Simulation summary

We ran LDA on the (110) face of W<sub>3</sub>Cr (Fm-3m, no. 225) (8.7 Å thick film) and found that its work function φ is 5.07 eV.
We ran HSE12s on the (100) face of Zr<sub>2</sub>InAl (I-4m2, no. 119) (8.3 Å thick film) and found that its calculated electronic band gap is 0.00 eV.
When the point defect Cu<sub>Zn</sub> (8-fold site) in Ca<sub>5</sub>Zn<sub>3</sub> (Fmmm, no. 69) (substituted fraction x = 1/12) is calculated with HSE06 (remark: doubtful: it includes the strain energy of another functional's geometry), the substitution energy is 0.39 eV.
We ran rMS-RPBEl on the (110) face of ScTiCo<sub>2</sub> (P4/mmm, no. 123) (4.2 Å thick film) (remark: doubtful) and found that its work function φ is 3.59 eV.
We ran PBEsol on the (110) face of Sc<sub>5</sub>CoGa<sub>4</sub> (P4/mmm, no. 123) (4.5 Å thick film) and found that its work function φ is 3.48 eV.
We ran r²SCAN on the (110) face of Pt<sub>2</sub>Pd<sub>3</sub>Cu (P4/mmm, no. 123) (5.8 Å thick film) and found that its D(E) averaged from about 0.2 eV below to about 0.2 eV above E<sub>F</sub> is 1.438 states/eV per atom.
We ran DD-r2SCANH on Mg substituting for Al (site 2 of 3) in InAl6N7 (Imm2) (16.7% Mg) (remark: doubtful) and found that its net magnetic moment of the simulation cell (spin only) is 0.500 μ_B and its maximum spin magnetic moment on a single atom is 0.255 μ_B.
When the point defect Pb<sub>Al</sub> (8-fold site) in RhCo<sub>2</sub>NiAl<sub>4</sub> (R-3m, no. 166) (x_Pb = 25%) is calculated with HSE03, the D(E) averaged from about 0.4 eV below to about 0.4 eV above E<sub>F</sub> is 0.228 states/eV per atom, the spin polarization around the Fermi energy is 15.62 %, the net magnetic moment of the simulation cell (spin only) is 3.072 μ_B and the maximum spin magnetic moment on a single atom is 1.704 μ_B.